hydroxylated (101) face of α-cristobalite SiO2 with 4.9 OH nm⁻² present as single silanols, band of the bend of OH bonded to Hf and Si (mixed with the O-C stretch of CH3 bonded to O; one mode per cell) at the reacting site after the step O-Hf(OMe)3* + H2S → O-Hf(OMe)2(SH)* + MeOH (earlier: Hf(OMe)4 monomer binds at O-H and loses OMe as MeOH), 1.6 nm² supercell by r2SCAN+rVV10 (remark: not checked against measurements; the product may have lower forms) => infrared intensity (per cell, field normal to the surface) 220 km/mol
Si(111), with one OH on each top Si atom, band of the O-H stretch of weakly hydrogen-bonded OH bonded to Si (one mode per cell) at the reacting site after the step O-H* + MoO2Cl2 → O-MoO2Cl* + HCl, 1.2 nm² cell by r2SCAN+rVV10 (remark: not checked against measurements; an idealized termination; the product may have lower forms) => infrared intensity (per cell, field normal to the surface) 23 km/mol
β-Si3N4(0001) with 6.0 OH and 6.0 NH per nm², band of the Si-O stretch of OH bonded to Si (mixed with the antisymmetric Si-N stretch of NH bonded to two Si; the lower in wavenumber of 2 such; 6 modes per cell), 1.5 nm² cell by r2SCAN+rVV10 (remark: not checked against measurements) => infrared intensity (per cell, field normal to the surface) 0.0 km/mol